compound	space group	case	theory	remark	result
NbN (niobium(III) nitride)	#187	gallium diffusion by exchange with a vacancy, N-site species + V_N pair, chemical-potential range cut off by elemental precipitation or spontaneous vacancies, stability against other compounds not imposed	PBEsol on r²SCAN geometries	the same calculation in r2SCAN missed its lab check; diffusion in real samples may be far faster	activation energy of diffusion with equilibrium vacancies, Nb-rich 4.62 eV; activation energy of diffusion with equilibrium vacancies, N-rich 7.28 eV
PtCoO2	R-3m	delafossite structure, in shear on (0001) along [01-10], other stresses relaxed	DFT-r2SCAN	not checked against measurements	critical engineering shear strain at the stress peak 36.8 %
lone Co adatom at a step of Ta(110) whose edge runs along a close-packed row	-	-	transition-state theory on r²SCAN+rVV10 with PBEsol's prefactor	this method missed its lab check on barriers; functionals disagree on its spin; the slab's magnetism may be an artefact	terrace site-to-site jump frequency per path at 25 °C 18000 s⁻¹; terrace site-to-site jump frequency per path at 100 °C 760000 s⁻¹; terrace site-to-site jump frequency per path at 250 °C 5.3e+07 s⁻¹; terrace site-to-site jump frequency per path at 400 °C 5.7e+08 s⁻¹
single interstitial Hf atom in a-Ti₃₅Al₁₅N₅₀	-	relaxed from the largest voids, site-averaged	DFT-r2SCAN	this method missed its lab check; a learned potential made the glass; other atoms move most in some hops; single hops understate the barrier to diffusion	lowest single-hop migration barrier 2.12 eV
BN (boron nitride)	#186	B4 structure, tensile axis ∥ [21̄1̄0], uniaxial stress state	DFT-r2SCAN	past the first instability in r2SCAN	true stress at 17.5% elongation 89.4 GPa; true stress at 20% elongation 92.2 GPa; true stress at 22.5% elongation 93.0 GPa; true stress at 25% elongation 92.5 GPa; true stress at 27.5% elongation 90.1 GPa
clean rutile TiO₂ (110) surface	-	ordered monolayer of the amine C6H7N (R-NH2 → RNH2*, R = phenyl)	rev-vdW-DF2	this kind of calculation missed its lab check; sensitive to the slab's thickness; at one density or more, not every molecule is bonded to the surface	coverage Γ of lowest E per molecule (tested at 2.61, 3.49 and 5.23) 2.61 molecules/nm²
Al(N(CH3)2)(MeCp) adsorbed on Al-terminated D023-ZrAl3(110)	-	-	rev-vdW-DF2	-	minimum adsorbate–surface Al–Zr distance 2.75 angstrom; nearest-neighbor distance from adsorbate Al to surface Al 2.79 angstrom; minimum adsorbate–surface C–Al distance 2.44 angstrom; minimum adsorbate–surface N–Al distance 2.04 angstrom; max. C-C bond length (adsorbate) 1.49 angstrom; maximum Al-C bond length within the adsorbate 2.52 angstrom
amorphous InZnO_x (In/Zn = 1/3)	-	Zn atom (bonded to 4 O; 2.91 Å from the defect) at interstitial H (charge -1; as a hydroxyl; nearest metals Zn at 2.3 Å, Zn at 2.5 Å, Zn at 2.7 Å, In at 2.7 Å and In at 2.7 Å)	DFT-r2SCAN	such values missed their lab check; a learned potential made the glass; it may ionize in a larger cell; metals trap two of the electrons, and in HSE06 such forms are almost never as stable as charge +1	⁶⁷Zn NMR quadrupolar coupling parameter C_Q 30.2 MHz; quadrupolar asymmetry parameter η_Q 0.56
amorphous InZnO_x (In/Zn = 5/1)	-	In atom (bonded to 5 O; 3.24 Å from the defect) at an O vacancy holding two H (charge +2; as one H on metal and a hydroxyl; the missing O was bonded to 2 In and 1 Zn; nearest metals Zn at 1.9 Å, In at 2.3 Å, In at 2.5 Å, Zn at 2.7 Å and In at 3.4 Å)	LAK on r²SCAN geometries	such values missed their lab check, which had only other elements; a learned potential made the glass	QCC C_Q for In-115 -169 MHz
amorphous Ga-Zn oxide (Ga:Zn = 1:5)	-	O atom (neighbours Ga at 1.80 Å (which has 4 O), Zn at 1.89 Å (4 O), Zn at 1.98 Å (4 O)), defect-free, quenched sample 3, 1 eV broadening, energy scale calibrated to ZnO's measured peak	r²SCAN with half a core hole	not checked against measurements; a learned potential made the glass	absolute height of the 1st of 2 peaks in the oxygen K-edge absorption spectrum 1.44 Mb; O K-edge absorption cross section at the 2nd of 2 peaks 0.51 Mb
ZrSSe(Se-Zr-S)/PtSe₂ in AbC AbC stacking, ZrSSe on top and its atoms listed from the bottom	-	atomic planes listed from the bottom, A/B/C for anions, layers strained to share one in-plane unit cell	rev-vdW-DF2	not checked against measurements	potential step ΔV (upper minus lower vacuum) 12.3 mV; wavenumber of the rigid-layer shear mode 21.5 cm^-1; rigid-layer LBM frequency 31.5 cm^-1
the reaction H2* → 2 H* on Si-terminated PtSi(011) (axes b < a < c) precovered with 15.8 Si per nm²	-	1.58 nm² cell	r²SCAN+rVV10//rev-vdW-DF2	the same calculation in rev-vdW-DF2 missed its lab check on clean surfaces' barriers; the search may have missed a lower arrangement of the layer	activation barrier relative to the adsorbed reactant 0.63 eV; energy of the activated complex relative to the reactant in the gas phase 0.57 eV
HfZrO₄ (hafnium zirconate)	#7	tungsten–vacancy complex (W_Hf–V_O), polar orthorhombic phase, Hf and Zr in alternate (001) planes, charge +3, spin 1/2, on the O site with 2 Hf and 2 Zr at a mean 2.19 Å, about C1 symmetry, nucleus: O with 1 W at 1.81 Å, 1 Hf at 2.38 Å and 1 Zr at 2.40 Å, 1.81 Å from the atom with the most spin	PBEsol on HSE06 geometries	the sign means little, as η is near 1	C_Q(¹⁷O) -0.98 MHz
beta-Ga2O3	C2/m	Si on Ga's site next to Ti on Ga's site, charge +1, spin 1/2, on the Ga site with 4 O at a mean 1.84 Å and the Ga site with 6 O at a mean 2.00 Å, about Cs symmetry, nucleus: Ga with 6 O at 1.93 to 2.08 Å, 3.07 Å from the atom with the most spin, mean of 2 alike	DD-PBE0 on HSE06 geometries	the isotropic part lacks core polarization	isotropic hyperfine parameter a(⁶⁹Ga) 118 MHz; axial hyperfine coupling constant b of ⁶⁹Ga (with A∥ = a + 2b) 1.39 MHz
first transition state in the aqueous cleavage of the Si-O bond of Si(CF3)(OH)2-OSiH3 (a cluster model of a low-k film or a silane's monolayer) by HF	-	3 further explicit waters, etchant at 1 mol/L, associative path; at this point: Si-F forms and 2 H transfers	B3LYP-D4/C-PCM	-	d(Si–O) for the bond to the leaving group 1.620 angstrom; abs(ν_imag) 181 cm^-1; bond-forming Si–F distance 2.349 angstrom; attack angle relative to the bond to the leaving group 83 °
wurtzite Ga₀.₆₇Sc₀.₃₃N(0001) capacitor with short-circuited Au(111) electrodes	-	8 cation monolayers, chemically ordered with zigzag rows of the minor cation, single-domain state, abrupt contacts to fcc Au strained onto the film	PBEsol on r²SCAN+rVV10 geometries	the same calculation in HSE06 missed its lab check	Schottky barrier for electrons Φ_Bn (P away from the contact) 2.02 eV; conduction-band offset from the electrode Fermi level (P toward the interface) 1.53 eV; hole SBH at the interface on the tail side of the polarization vector 0.99 eV; hole Schottky barrier height with polarization pointing toward the interface 1.49 eV
amorphous InGaO_x (In/Ga = 1/1)	-	O atom (bonded to 1 In and 2 Ga at 1.79 to 2.09 Å), pristine, quenched model 7	LAK on r²SCAN geometries	such values missed their lab check; a learned potential made the glass	¹⁷O quadrupolar coupling constant C_Q 4.41 MHz
amorphous InGaO_x (In/Ga = 1/2)	-	O atom (bonded to 3 Ga; 3.01 Å from the defect) at an O vacancy holding two H (charge +2; as one H on metal and a hydroxyl; the missing O was bonded to 2 In and 1 Ga; nearest metals Ga at 1.9 Å, In at 2.3 Å, In at 2.4 Å, In at 3.4 Å and Ga at 3.5 Å)	DFT-r2SCAN	such values missed their lab check; a learned potential made the glass; includes a lasting rearrangement of the glass	¹⁷O quadrupolar coupling constant C_Q 4.90 MHz; quadrupolar asymmetry parameter η_Q 0.73
amorphous In-Ga-Zn-O (In:Ga:Zn = 4:1:1)	-	O atom (bonded to 1 In, 2 Ga and 1 Zn; 3.39 Å from the defect) at an O vacancy with one H 2.6 Å away (charge -1; as H on metal; the missing O was bonded to 3 In and 1 Zn; the metals nearest to the vacant site are Ga at 1.7 Å, In at 1.7 Å, In at 2.5 Å, In at 2.9 Å and Zn at 3.2 Å)	DFT-r2SCAN	such values missed their lab check; a learned potential made the glass; metals trap two of the electrons, and in HSE06 such forms are almost never as stable as charge +1	¹⁷O quadrupolar coupling constant C_Q 1.58 MHz; quadrupolar asymmetry parameter η_Q 0.14
Cl transfer from adsorbed SiHCl₃ to the surface, leaving adsorbed SiHCl₂, on Si-terminated C54-TiSi₂(111) already bearing 4.4 CH₃CH(CH₃)O per square nanometer	-	lateral cell area: 1.36 nm²	harmonic transition-state theory on RPBE//rev-vdW-DF2	the surface itself rearranges; the layer rearranges into a lower form than its reference; the layer has a lower arrangement that the search missed; counts from the reactant's rearranged layer; the search may have missed a lower arrangement of the layer; the barrier may be too low, as DFT didn't follow the whole path; a lower path may have been missed; the reactant is unbound in this method, so this means little	log₁₀ of the forward rate constant k_f (s⁻¹) at 200 °C -14.6; log₁₀ of the forward rate constant k_f (s⁻¹) at 300 °C -9.8; log₁₀ of the forward rate constant k_f (s⁻¹) at 400 °C -6.4
the third intermediate in the aqueous cleavage of the Si-Si bond of Si(SiH3)F2-SiH3 (a cluster model of silicon) by HF2⁻	-	4 further explicit waters, etchant at 1 mol/L, associative path; at this point: with the bond broken and a new group on the center	B3LYP-D4/C-PCM	-	Si–Si distance to the leaving group 5.434 angstrom
bare TiN(100)	-	ordered monolayer of the carboxylic acid C12H22O2 (R-COOH → RCOO* + ½ H2, R = undec-10-enyl), 3.74 molecules per nm², 1 per cell	optB88-vdW on rev-vdW-DF2 geometries	not checked against measurements	reaction energy per molecule relative to the uncoated surface and gas-phase molecules (negative = favorable) -3.64 eV
OH-terminated α-cristobalite SiO₂(101) bearing 4.9 single Si–OH groups per square nanometer	-	surface O atom (bonded to Si, and to Sb of the adsorbate; 0.4 Å below the adsorbate-free surface's top heavy atom) beside the adsorbed product of the step O-H* + Sb(NMe2)3 → O-Sb(NMe2)2* + HNMe2, at a coverage of 0.61/nm²	r²SCAN ΔSCF on r²SCAN+rVV10 geometries	its lab check passed, but had no case like this; the product may have lower forms; less sure, as electrons probably drifted into a level that the hole pulls down	E_B(O 1s) (adsorbate-free surface E_vac = 0, calibrated to one experimental line) 536.89 eV; E_B(O 1s) − E_B(substrate O 1s) -1.08 eV; O 1s core-level shift from the substrate line (final-state part only) -0.74 eV
bare Rh(111)	-	ordered monolayer of the phosphonic acid C11H25O4P (R-PO(OH)2 → RPO3H* + ½ H2, R = 11-hydroxyundecyl)	r²SCAN+rVV10 on rev-vdW-DF2 geometries	this kind of calculation missed its lab check	coverage Γ of lowest E per molecule (tested at 3.22, 4.02 and 4.6) 4.02 molecules/nm²